CuFeO<sub>3</sub> (R-3, No. 148) by r2SCAN+U => electron DOS mass m<sub>de</sub> 5.5 mₑ, effective density of states in the conduction band at 300 K 3.3e+20 cm⁻³, splitting between the lowest CB and the next like-spin CB 0.00 eV, absolute energy difference between the majority- and minority-spin conduction band edges 1.32 eV, hole effective mass m<sub>p</sub>* 1.9 mₑ, valence-band density-of-states effective mass 4.6 mₑ
TiTaB<sub>3</sub> (Cmcm, No. 63) by r²SCAN => bulk modulus 279 GPa
Ba2Sr6Ca3 (R-3m) by r²SCAN => log-log slope of magnetic moment versus volume 0.25, bulk modulus 12.1 GPa
CaIr<sub>3</sub>Si<sub>2</sub> (Imma, No. 74) by r²SCAN => elastic constant C<sub>11</sub> 377 GPa, elastic constant C<sub>12</sub> 128 GPa, elastic constant C<sub>13</sub> 142 GPa, elastic constant C<sub>22</sub> 327 GPa, elastic constant C<sub>23</sub> 102 GPa, elastic constant C<sub>33</sub> 318 GPa
ordered Sr<sub>0.5</sub>Ca<sub>0.5</sub>Zn<sub>5</sub> (Pmmm, No. 47) by r²SCAN => Im ε<sub>inter</sub> at ħω = 3 eV 13, Im ε<sub>inter</sub> at ħω = 5 eV 4.7
V<sub>4</sub>Cr<sub>3</sub>Ni (Pmmm, No. 47) by r²SCAN => EFG tensor eigenvalue V<sub>zz</sub> for Ni 2.42 ×10²¹ V/m², asymmetry parameter η of the Ni EFG tensor 0.35, absolute value of eQV_zz/h at the nickel nucleus 9.47 MHz, highest pure quadrupole resonance frequency of nickel 4.83 MHz
La3Zn4Al2 (C2/m) by r²SCAN => Al 3p electron count per atom (filled states) 2.7, E<sub>F</sub>-referenced center of mass of the occupied Al 3p partial DOS -1.75 eV
Lu<sub>3</sub>Ge<sub>4</sub> (Cmcm, No. 63) by r²SCAN => closest Ge–Ge contact distance 2.58 Å, NN Lu–Ge separation 2.81 Å
LaAgAl<sub>3</sub> (Cmcm, No. 63) by r²SCAN => Im ε<sub>inter</sub> at ħω = 0.5 eV 47, Im ε<sub>inter</sub> at ħω = 0.75 eV 34, Im ε<sub>inter</sub> at ħω = 1 eV 34, Im ε<sub>inter</sub> at ħω = 1.25 eV 28, Im ε<sub>inter</sub> at ħω = 1.5 eV 26, Im ε<sub>inter</sub> at ħω = 2 eV 23
Ba2Sr5Zn (Pbam) by r²SCAN => ρλ figure of merit along the worst transport axis 121 ×10⁻¹⁶ Ω m², spin polarization P of the electric current -20 %
LiAgCu<sub>2</sub>Cl<sub>4</sub> (I-42m, No. 121) by r²SCAN => E above hull 45 meV atom⁻¹, cohesive energy E<sub>c</sub> 3.12 eV per atom, theoretical density 3.77 g/cm3
K2TeBr2Cl4 (I4/m) by r2SCAN+rVV10 => average partial charge on potassium by Bader partitioning 0.88 e, average partial charge on tellurium by Bader partitioning 1.70 e, average partial charge on bromine by Bader partitioning -0.52 e, average partial charge on chlorine by Bader partitioning -0.60 e
V2S3 (P-1) by r²SCAN => 3d-projected local density of states at the Fermi level per eV per vanadium atom 0.45, 3p-projected local density of states at the Fermi level per eV per sulfur atom 0.13
Ni<sub>3</sub>Fe<sub>2</sub>V(PO<sub>4</sub>)<sub>6</sub> (R3, No. 146) by r2SCAN+U => average partial charge on nickel by Bader partitioning 1.50 e, average partial charge on iron by Bader partitioning 2.05 e, average partial charge on vanadium by Bader partitioning 2.43 e, average partial charge on phosphorus by Bader partitioning 3.89 e, average partial charge on oxygen by Bader partitioning -1.43 e
Rb<sub>4</sub>Ce<sub>3</sub>ScS<sub>8</sub> (R-3m, No. 166) by r2SCAN+rVV10 => V/N 28.2 A^3/atom
HgV<sub>2</sub>Se<sub>4</sub> (C2/m, No. 12) by r2SCAN+rVV10 => V/N 25.1 A^3/atom
C<sub>2</sub>H<sub>5</sub>Li<sub>2</sub>NO<sub>6</sub>S (Pna2<sub>1</sub>, No. 33) by r2SCAN+rVV10 => m<sub>e</sub>* along b 2.8 mₑ, effective electron mass in the c direction 3.8 mₑ
ThCu<sub>5</sub>Sn (Pnma, No. 62) by r²SCAN => mean Th Bader volume 21.5 Å^3, mean Cu Bader volume 13.6 Å^3, mean Sn Bader volume 21.6 Å^3
Ti<sub>3</sub>Nb (P6<sub>3</sub>/mmc, No. 194) by r²SCAN => V/N 17.5 A^3/atom
SrBiO<sub>2</sub>Br (Cmcm, No. 63) by HSE => calculated smallest direct band-gap energy E<sub>g</sub>,dir 4.51 eV, calculated band gap in the presence of spin-orbit coupling 4.04 eV, calculated minimum vertical band gap in the presence of SOC 4.18 eV
CeCoCr<sub>2</sub>O<sub>8</sub> (Cm, No. 8) by r2SCAN+U => ΔE to next VB (same spin) 1.76 eV, splitting between the highest spin-up and highest spin-down valence states 0.16 eV
Ti<sub>3</sub>MoMn<sub>4</sub> (P4/mmm, No. 123) by r²SCAN => Ti 3d electron count per atom (filled states) 2.9, E<sub>F</sub>-referenced center of mass of the occupied Ti 3d partial DOS -1.85 eV, Mo 4d electron count per atom (filled states) 5.3, E<sub>F</sub>-referenced center of mass of the occupied Mo 4d partial DOS -3.20 eV, Mn 3d electron count per atom (filled states) 5.9, E<sub>F</sub>-referenced center of mass of the occupied Mn 3d partial DOS -1.86 eV
Mn<sub>3</sub>Co<sub>4</sub>Sb (I4/mmm, No. 139) by r²SCAN => unscreened intraband plasma energy 3.06 eV, lowest bare plasma energy over all polarisations 2.91 eV, ħω of the lowest plasmon 16.15 eV, solar energy absorption of an opaque layer 49 %, visible light transmittance of a 10 nm film 20 %, hyperbolic bandwidth 0.00 eV
GdAgTl (P-6m2, No. 187) by r²SCAN => formation enthalpy -0.35 eV per atom